First-principles data

| compound | space group | theory | remark | mean electronic relative permittivity | long-wavelength refractive index (mean over directions) |
|---|---|---|---|---|---|
| Sc2GaAlSe6 | No. 146 | DFT-PBEsol | doubtful | 10.57 | 3.251 |